Computed values

## β-trisilicon tetranitride, Mg-for-Si substitution, charge -1, Cs symmetry, local vibrational mode: the 3rd highest of 3, mostly of atoms other than the defect's Mg, in a phonon gap
r²SCAN results
remark: may lie within the host's longitudinal optical band
fractional contribution to the kinetic energy of the mode from one nitrogen atom located 2.00 Å from the defect magnesium: 0.62
mode kinetic energy fraction on the larger contributor of 2 nearby Si atoms: 0.10
mode kinetic energy fraction on the smaller contributor of 2 nearby Si atoms: 0.10
fractional contribution of the defect's magnesium atom to the kinetic energy of the mode: 0.05

## diamond cubic Si [Fd-3m], C on Si's site next to interstitial N, charge -1, Cs symmetry, local vibrational mode: the 3rd highest of 5
r²SCAN results
fraction of the mode's kinetic energy on a Si atom 1.65 Å from the defect's N atom: 0.38
fraction of the mode's kinetic energy on a Si atom 1.63 Å from the defect's N atom: 0.32
fractional contribution of the defect's carbon atom to the kinetic energy of the mode: 0.13
fractional contribution of the defect's nitrogen atom to the kinetic energy of the mode: 0.11
fraction of the mode's kinetic energy on a Si atom 1.94 Å from the defect's C atom: 0.03

## monoclinic HfO2 [P21/c], B on Hf's site, charge -1, C1 symmetry, local vibrational mode: the highest of 3
r²SCAN results
fractional contribution of the defect's boron atom to the kinetic energy of the mode: 0.74
fractional contribution to the kinetic energy of the mode from one oxygen atom located 1.36 Å from the defect boron: 0.18
fractional contribution to the kinetic energy of the mode from one oxygen atom located 1.38 Å from the defect boron: 0.06

## quartz (silicon(IV) oxide) [P3₂21, no. 154], N–Mg complex (N_{O}–Mg_{Si}), charge +1, C1 symmetry, local vibrational mode: the only one, mainly a stretch of O-N
r²SCAN results
fractional contribution of the defect's nitrogen atom to the kinetic energy of the mode: 0.55
fractional contribution to the kinetic energy of the mode from one oxygen atom located 1.26 Å from the defect nitrogen: 0.43
tilt of the defect N atom's oscillation direction away from the c-axis: 28 degrees

## 4H-carborundum, Mg–C complex (Mg_{Si}–C_{Si}), 4H polytype, charge 0, C1 but nearly Cs symmetry, local vibrational mode: the 2nd highest of 4
r²SCAN results
remark: the ground state's spin is unsure; may lie within the host's longitudinal optical band
fractional contribution of the defect's carbon atom to the kinetic energy of the mode: 0.45
fraction of the mode's kinetic energy on one C atom 1.42 Å from the defect C atom: 0.16
mode KE fraction on C at 1.56 Å from the defect C (maximum over 2 such atoms): 0.10
mode localisation by kinetic energy fraction on the more weakly participating of 2 C neighbours 1.56 Å from the defect's C: 0.10
tilt of the defect C atom's oscillation direction away from the c-axis: 90 degrees

## zinc-blende SiGe [F-43m], vacancy of Si next to interstitial H, an ordered alloy, charge +1, C3v symmetry, local vibrational mode: the highest of 2, mainly a stretch of Ge-H
r²SCAN results
remark: the cell may be too small
fractional contribution of the defect's hydrogen atom to the kinetic energy of the mode: 0.99
angle between ⟨111⟩ and the displacement of the defect H atom: 0 degrees

## c-diindium trioxide, O–H complex (Oᵢ–Hᵢ), charge +1, C1 symmetry, local vibrational mode: the highest of 4, mainly a stretch of O-H
r²SCAN results
fractional contribution of the defect's hydrogen atom to the kinetic energy of the mode: 0.93
fractional contribution to the kinetic energy of the mode from one oxygen atom located 1.02 Å from the defect hydrogen: 0.07
angle between ⟨111⟩ and the displacement of the defect H atom: 20 degrees

## alpha-gallium mononitride, N–H complex (Nᵢ–Hᵢ), charge +1, C1 symmetry, local vibrational mode: the 7th highest of 7, in a phonon gap
r²SCAN results
fractional contribution of the defect's nitrogen atom to the kinetic energy of the mode: 0.53
fraction of the mode's kinetic energy on one N atom 1.34 Å from the defect N atom: 0.15
mode kinetic energy fraction on the larger contributor of 2 nearby Ga atoms: 0.14
fractional contribution of the defect's hydrogen atom to the kinetic energy of the mode: 0.03
fraction of the mode's kinetic energy on a Ga atom 1.98 Å from the defect's N atom: 0.02
fraction of the mode's kinetic energy on a Ga atom 1.97 Å from the defect's N atom: 0.02

## 2H-MoS2 [P63/mmc], F on S's site next to interstitial H, 2H polytype, at the measured lattice, charge 0, Cs symmetry, local vibrational mode: the 3rd highest of 3, a bend or wag of H across its bonds to Mo and F
r²SCAN results
fractional contribution of the defect's hydrogen atom to the kinetic energy of the mode: 0.89
fraction of the mode's kinetic energy on a Mo atom 1.64 Å from the defect's H atom: 0.07
tilt of the defect H atom's oscillation direction away from the c-axis: 90 degrees

## Si2N2O [Cmc21], P on Si's site next to interstitial H, charge 0, C1 symmetry, local vibrational mode: the 2nd highest of 4, a bend or wag of H across its bond to P
r²SCAN results
fractional contribution of the defect's hydrogen atom to the kinetic energy of the mode: 0.93
fractional contribution to the kinetic energy of the mode from one oxygen atom located 1.61 Å from the defect phosphorus: 0.03

## zinc blende indium monophosphide [F4̄3m, no. 216], vacancy–N complex (V_{P}–N_{P}), charge +3, Cs symmetry, local vibrational mode: the 2nd highest of 3
r²SCAN results
fractional contribution of the defect's nitrogen atom to the kinetic energy of the mode: 0.94
angle between ⟨110⟩ and the displacement of the defect N atom: 0 degrees

## wurtzite aluminium nitride [P6₃mc, no. 186], H–H complex (Hᵢ–Hᵢ), charge 0, C3v symmetry, local vibrational mode: the 2nd highest of 3, a rattling of H2 mixed with its rotation, which is far from harmonic, 2-fold degenerate
r²SCAN results
mode kinetic energy fraction on the second of the defect's two H atoms: 0.91
kinetic energy distribution (KED) fraction for one of the two H atoms in the defect: 0.05

## alpha-Al2O3 [R-3c], vacancy of O next to interstitial H, charge -3, C1 symmetry, local vibrational mode: the 3rd highest of 3, a bend or wag of H across its bonds to Al and Al
r²SCAN results
fractional contribution of the defect's hydrogen atom to the kinetic energy of the mode: 0.87
tilt of the defect H atom's oscillation direction away from the c-axis: 89 degrees

## alpha-germanium, F–P complex (Fᵢ–P_{Ge}), at the measured lattice, charge 0, C3v symmetry, local vibrational mode: the highest of 2, 2-fold degenerate
r²SCAN results
remark: the cell may be too small
fractional contribution of the defect's phosphorus atom to the kinetic energy of the mode: 0.76
mode KE fraction on one Ge at 2.41 Å from defect P (max. of 3 values): 0.06
2nd largest fractional contribution to the mode kinetic energy among the 3 Ge neighbours 2.41 Å away from the P of the defect: 0.06
3rd largest fractional contribution to the mode kinetic energy among the 3 Ge neighbors 2.41 Å away from the P of the defect: 0.06
fraction of the mode's kinetic energy on a Ge atom 2.09 Å from the defect's F atom: 0.02

## wurtzite zinc monoxide, H–vacancy complex (Hᵢ–V_{O}), charge +1, C3v symmetry, local vibrational mode: the highest of 2, 2-fold degenerate
r²SCAN results
remark: the H fills the vacancy
fractional contribution of the defect's hydrogen atom to the kinetic energy of the mode: 0.96

## indium gallium zinc oxide (InGaZnO₄) [P2/m, no. 10], vacancy–Si complex (V_{O}–Si_{Ga}), Ga and Zn ordered in rows, charge +1, C1 but nearly Cs symmetry, local vibrational mode: the highest of 4, mainly a stretch of O-Si
r²SCAN results
fractional contribution to the kinetic energy of the mode from one oxygen atom located 1.63 Å from the defect silicon: 0.51
fractional contribution of the defect's silicon atom to the kinetic energy of the mode: 0.41
fractional contribution to the kinetic energy of the mode from one oxygen atom located 1.64 Å from the defect silicon: 0.04

## beta-Ga2O3 [C2/m], Ge on Ga's site next to interstitial H, charge 0, at a 4-fold site of Ga, C1 symmetry, local vibrational mode: the 2nd highest of 3, mainly a stretch of Ga-H
r²SCAN results
fractional contribution of the defect's hydrogen atom to the kinetic energy of the mode: 0.95

## CuAu-I ordered In₀.₅Ga₀.₅As, interstitial H atom, In and Ga in alternate (001) planes (the real alloy is mostly random), charge +1, Cs symmetry, local vibrational mode: the highest of 3, mainly a stretch of As-H
r²SCAN results
fractional contribution of the defect's hydrogen atom to the kinetic energy of the mode: 0.99
tilt of the defect H atom's oscillation direction away from the c-axis: 52 degrees